{"compound": "ordered In₀.₄Ga₀.₆P₀.₈As₀.₂", "space_group": "No. 44", "method": "MACE-MPA-0 (machine-learned potential)", "lowest ω_opt(Γ) (< 0 if imaginary) [cm^-1]": 58.37}
{"compound": "Zr3NiCu2Al3", "space_group": "P-62m", "method": "EAM (force field)", "lowest ω_opt(Γ) (< 0 if imaginary) [cm^-1]": 104.7}
{"compound": "Cu₄NiCo", "space_group": "No. 8", "method": "MACE-MPA-0 (machine-learned potential)", "lowest ω_opt(Γ) (< 0 if imaginary) [cm^-1]": 105.5}
{"compound": "WVO4", "space_group": "P-421m", "method": "DFT (PBEsol)", "lowest ω_opt(Γ) (< 0 if imaginary) [cm^-1]": 145.0}